Computed values

Q: What does r2SCAN meta-GGA give for amorphous W63Mo37 (remark: a learned potential made the glass; some cells are partly ordered)?
A: The density d is 15.4 g/cm³.

Task: estimate the r2SCAN meta-GGA result for a-Zr0.62N0.38 (remark: a learned potential made the glass; some cells are partly ordered).
Answer: constant-volume specific heat (harmonic approximation, 500 K) 0.377 J/(g K) and constant-volume specific heat (harmonic approximation, 600 K) 0.385 J/(g K)

Task: estimate the r2SCAN with HSE06's shift result for a-Ge0.4Zn0.37B0.23O1.52 (remark: a learned potential made the glass).
Answer: index of refraction at 633 nm 1.770

Task: estimate the r2SCAN with HSE06's shift result for a-Al0.62Ca0.38O1.31 (remark: a learned potential made the glass).
Answer: computed Tauc-plot optical bandgap 5.355 eV and index of refraction at 633 nm 1.692